Computed values

Formula & System & Method & Remark & Result \\
\hline
In_Hf near the a-HfO₂/a-In₂O₃ interface & 0.4 Å into the amorphous HfO2 from interface 1, at a site bonded to 6 O & TASK & one site in one model; involves a charge at which the stack's own anions bond to each other; not converged with the cell's size; the same calculation in HSE06 missed its lab check & effective U for charge state 0 -0.20 eV \\
β-Si3N4(0001) with 6.0 NH2 and 6.0 NH per nm² & band of the Si-N stretch of NH2 bonded to Si (mixed with the motion of the slab's own bonds; 6 modes per cell) at the reacting site before the step N-MoF5* + N2H4 → N-MoF4(NHNH2)* + HF (earlier: MoF6 binds at N-H and loses F as HF; one surface proton had also moved), 1.5 nm² cell & GGA-PBEsol & not checked against measurements; less sure, as it couples to atoms that were held & infrared band strength per cell for out-of-plane polarisation 21 km/mol \\